When an O atom (bonded to 2 Ga and 1 Zn; 3.68 Å from the defect) at interstitial H (charge +1; as a hydroxyl; nearest metals Ga at 2.4 Å, Ga at 2.5 Å, In at 2.7 Å, Ga at 2.8 Å and In at 3.5 Å) in amorphous InGaZnO4 of low density (5.53 g/cm³) is calculated with LAK on r2SCAN geometries (remark: such values missed their lab check; a learned potential made the glass), the ¹⁷O QCC (C_Q) is 4.46 MHz.